## TaN [P-62m], dissolved Re, rich limits set by the pure elements or spontaneous vacancies, ignoring other compounds
RPBE on r²SCAN geometries results
remark: the same calculation in r2SCAN missed its lab check; may not be converged with the cell's size; this route is in doubt
Ta-rich equilibrium activation enthalpy of diffusion via V_Ta, with its most stable site as the zero of energy: 5.33 eV
Q (V_Ta mechanism, equilibrium, N-rich, from the most stable site): 3.36 eV